Calculated properties

r2SCAN molecular dynamics predicts that the recoil ejection of N from the surface of freestanding monolayer h-BN (kick 25° from the outward normal at a random open azimuth to the N atom, which has 3 N-B bonds to the surface and is outermost, 4.06 nm² cell at 0 K, one trajectory after a recoil of 20.71 eV) has a normal kinetic energy of the N atom at 39.62 fs of 1.86 eV and a normal kinetic energy of the N atom at 49.08 fs of 1.57 eV.